Formula & System & Method & Remark & 0 K thermochemical threshold energy [eV] \\
\hline
gas-phase dissociative ionization e⁻ + n-C3F7OCF=CF2 → CF3CF2CFOCFCF2⁺ + F + 2 e⁻ & parent molecule: perfluoro(propyl vinyl ether) & ωB97M-V//ωB97X-D3(BJ) & - & 13.23 \\
gas-phase ion-pair formation e⁻ + SiHMeCl → SiMeCl⁺ + H⁻ + e⁻ & - & ωB97M-V//ωB97X-D3(BJ) & not checked against measurements & 10.09 \\
gas-phase dissociative ionization e⁻ + Hf(NMe2)3(OH) → Hf(NMe2)3⁺ + OH + 2 e⁻ & - & PBE0-D3(BJ)//ωB97X-D3(BJ) & not checked against measurements & 10.84 \\
gas-phase ion-pair formation e⁻ + TiCl3(OEt) → TiCl2(OEt)⁺ + Cl⁻ + e⁻ & - & ωB97M-V//ωB97X-D3(BJ) & not checked against measurements & 8.44 \\
gas-phase DEA reaction TiH2Cl2 + e⁻ → TiH2Cl⁻ + Cl & - & B2GP-PLYP-D3(BJ)//ωB97X-D3(BJ) & not checked against measurements & 2.95 \\
gas-phase DEA reaction S2F2 + e⁻ → SSF⁻ + F & parent molecule: disulfur difluoride & ωB97M-V//ωB97X-D3(BJ) & not checked against measurements & 1.26 \\
gas-phase dissociative electron attachment e⁻ + EtPO3H2 → CH2P(O)(OH)2 + CH3⁻ & parent molecule: ethylphosphonic acid & r²SCAN-D4//ωB97X-D3(BJ) & not checked against measurements & 3.61 \\
gas-phase dissociative electron attachment e⁻ + HfCl4(SMe2) → HfCl3(SMe2)⁻ + Cl & - & B2GP-PLYP-D3(BJ)//ωB97X-D3(BJ) & not checked against measurements; a ground state's spin is unsure & 4.43 \\